## IGZO (P2/m, #10), W incorporated on the Ga sublattice, Ga and Zn ordered in rows, charge +3, atom: Zn with 4 O at 1.91 to 2.10 Å, 3.4 Å from the defect
HSE06 ΔSCF on r2SCAN geometries results
remark: such values missed their lab check, which had only other elements
Zn 2p XPS chemical shift relative to the defect-free host: 1.32 eV

## In2O3 in the amorphous state, O atom (bonded to 4 In; 3.58 Å from the defect) at interstitial H (charge -1; as a hydroxyl; nearest metals In at 2.7 Å, In at 2.9 Å, In at 2.9 Å, In at 3.0 Å and In at 3.2 Å)
HSE06 on r2SCAN geometries results
remark: such values missed their lab check; a learned potential made the glass; the structure isn't a minimum in HSE06; it may ionize in a larger cell; metals trap two of the electrons, and in HSE06 such forms are almost never as stable as charge +1; includes a lasting rearrangement of the glass
¹⁷O quadrupole coupling constant (C_Q): 2.99 MHz

## amorphous In-Ga-Zn oxide (In:Ga:Zn = 3:1:2), Zn atom (bonded to 4 O; 3.24 Å from the defect) at interstitial H (charge +1; as a hydroxyl; nearest metals Zn at 2.3 Å, Zn at 2.5 Å, Zn at 2.5 Å, In at 2.6 Å and In at 2.7 Å)
r2SCAN results
remark: such values missed their lab check; a learned potential made the glass
⁶⁷Zn quadrupolar coupling constant C_Q: -15.0 MHz
asymmetry ηQ of the quadrupole coupling tensor: 0.71

## antipolar orthorhombic Hf0.5Zr0.5O2 (Pbca) with 6.25 cat.% Y, 3.12 cat.% Ce and charge-compensating oxygen vacancies (1.56% of O sites), fully relaxed, single Zr15Hf14Y2CeO63 SQS
PBEsol results
remark: not checked against measurements
calculated band gap (counting any defect levels): 1.86 eV

## MoCl adsorbed on C-precovered Mo(110) with 5.3 C atoms per nm², surface cell area 1.12 nm²
rev-vdW-DF2 results
remark: the surface itself rearranges; the layer rearranges into a higher form than its reference, and a lower one may exist; the layer has a lower arrangement that the search missed
net atoms-in-molecules (AIM) charge of the adsorbate: 0.40 e
Δφ on adsorption: -0.39 eV
harmonic ν_max of the adsorbate: 317 cm⁻¹

## gaseous Pd(PF3)3, name: tris(trifluorophosphine)palladium
ωB97M-V//ωB97X-D3(BJ) results
remark: not checked against measurements
VIE: 9.63 eV
adiabatic ionisation potential (AIP): 8.40 eV
vertical electron affinity (VEA): 0.92 eV
adiabatic electron affinity: 1.30 eV
first VDE of the corresponding monoanion: 1.70 eV

## slab model of the monoclinic HfO2 (-111) surface (P21/c, free-standing, 6 cation layers), before adsorption
r2SCAN on r2SCAN+rVV10 geometries results
remark: not checked against measurements
specific surface energy (mean of both faces): 1.26 J/m²
energy with respect to the bulk monoclinic (P21/c) phase: 286.0 meV per cation
abs(E_vac(top face) − E_vac(bottom face)): 0.00 eV

## gaseous BF(OH2), name: aquafluoroboron
ωB97M-V//ωB97X-D3(BJ) results
B 2s contribution to the hole orbital after ionisation without geometry relaxation: 63 %
O 2p contribution to the hole orbital after ionisation without geometry relaxation: 15 %
B 2p contribution to the hole orbital after ionisation without geometry relaxation: 15 %
proportion of the orbital vacated on vertical ionisation lying outside the occupied shells of the free atoms: 4 %
RMS radius of the orbital vacated by vertical ionization: 1.6 angstrom

## the reaction HCl* + O* → OH* + Cl* on Mo/Si-terminated tetragonal MoSi2(110)
optB88-vdW//rev-vdW-DF2 results
remark: not checked against measurements
reaction energy with each species adsorbed separately: -0.82 eV

## the reaction CH3* → CH2* + H* on Ru(0001) precovered with 6.9 CH3 per nm², 1.02 nm² cell
harmonic transition-state theory on r2SCAN+rVV10//rev-vdW-DF2 results
remark: the same calculation in rev-vdW-DF2 missed its lab check on clean surfaces' barriers
decadic logarithm of the forward rate coefficient in s⁻¹ at 200 °C: 6.6
decadic logarithm of the forward rate coefficient in s⁻¹ at 300 °C: 7.7
decadic logarithm of the forward rate coefficient in s⁻¹ at 400 °C: 8.5
log₁₀(k_−1/s⁻¹), reverse step, per site with θ = 1 for each reacting adsorbate, T = 300 °C: 8.2

## the gas-phase oxidative addition RhH(CO)3 + H2O → RhH2(OH)(CO)3
CCSD(T)//ωB97X-D3(BJ) results
remark: the same calculation in ωB97M-V missed its lab check on transition metals' reaction enthalpies; a species has a lower, rearranged form
ΔrH(298 K): 76.4 kJ/mol

## silver (Fm-3m, #225), free-standing (111) nanofilm (thickness 0.71 nm), 3-layer slab at 300 K, current in the [10-1] direction
PBEsol + non-self-consistent spin-orbit coupling on rescaled r2SCAN geometries results
remark: not checked against measurements
ballistic conductance per unit width at E − EF = -0.2 eV: 8.57 G₀/nm
ballistic conductance per unit width at E − EF = -0.1 eV: 8.74 G₀/nm
ballistic conductance per unit width at E − EF = +0.1 eV: 9.17 G₀/nm
ballistic conductance per unit width at E − EF = +0.2 eV: 9.10 G₀/nm

## amorphous SiO2 with 4.1 OH per nm², reaction [C2H5O]* + MoOCl4 → Cl* + [C2H5O]MoOCl3 at a full inhibitor layer of ethanol (bound by EtOH + OH* → C2H5O* + H2O; 3.4 per nm²), less one molecule per cell,, 1.45 nm² cell, gas at 10 Pa
transition-state theory on optB88-vdW//r2SCAN+rVV10 results
remark: not checked against measurements; one patch of a glass that a learned potential made; the slab has a lower form; with estimated vibrations
log₁₀ of the net reaction rate per surface site (s⁻¹) at 250 °C, side reactions ignored: -4.0
log₁₀ of the net reaction rate per surface site (s⁻¹) at 400 °C, side reactions ignored: -3.4
log₁₀ of the net reaction rate per surface site (s⁻¹) at 550 °C, side reactions ignored: -3.0

## wz-AlN:Ca,Si with 8.33% Ca and 8.33% Si as percentages of all cation sites, film orientation (0001), +3% biaxial strain, single quasi-random Al40Ca4Si4N48 supercell, mono-domain
LDA results
remark: not checked against measurements
stiffness matrix element C11: 302 GPa
stiffness matrix element C12: 102 GPa
stiffness matrix element C13: 113 GPa
stiffness matrix element C33: 245 GPa
stiffness matrix element C44: 112 GPa

## SiHF2* → SiF2* + H* on C49 TiSi2(021) (Si-terminated, a < c < b setting)
rev-vdW-DF2 results
remark: this method missed its lab check; the barrier may be too low, as DFT didn't follow the whole path
ETS − EIS, with the adsorbed reactant as initial state: 0.51 eV

## beta-silicon carbide, S incorporated on the C sublattice
DD-RSH-CAM results
remark: this charge state isn't settled
d_min(S–Si), q = +1: 2.19 angstrom
sulfur displacement from the lattice site in the +1 charge state: 0.01 angstrom